{"formula": "Rb3TaS6 (rubidium tantalum sulfide)", "sg": "P2_1, monoclinic", "xc": "rev-vdW-DF2", "mass per unit volume [g/cm³]": 3.76, "decomposition energy ΔE_d (compound minus competing phases) [meV/atom]": 62, "density of states at the Fermi level [per eV per atom]": 0.44}
{"formula": "Ti4C (titanium carbide)", "sg": "C2/m, monoclinic", "xc": "r²SCAN", "mass per unit volume [g/cm³]": 4.56, "decomposition energy ΔE_d (compound minus competing phases) [meV/atom]": 22, "atomisation energy per atom [eV atom⁻¹]": 5.70, "density of states at the Fermi level [per eV per atom]": 0.52}